## low quartz (SiO₂), Pd substitutional on Si, in its lowest form at each charge
HSEsol results
remark: the spin is unsure; not checked against measurements
V_rel (q = 0): 4.3 Å3

## diamond cubic Si [Fd3̄m], B–vacancy pair, in its lowest form at each charge
hybrid DFT (HSE06) results
remark: the spin is unsure
relaxation volume of the defect with charge -1, electron chemical potential at the VBM: -21.0 Å3
V_rel (q = -1, EF = CBM): -18.1 Å3
gradient of formation energy against tensile biaxial strain, (001) plane, charge -1, p-type limit (EF at VBM): 161 meV/%
dE_f/dε for uniaxial stress ∥ [110] (ε > 0 in tension, q = -1, EF = E_VBM, min. over orientations): 51 meV/%
maximum strain derivative of the defect formation energy over orientations, uniaxial tension along [110], charge state -1, Fermi level at the VBM: 100 meV/%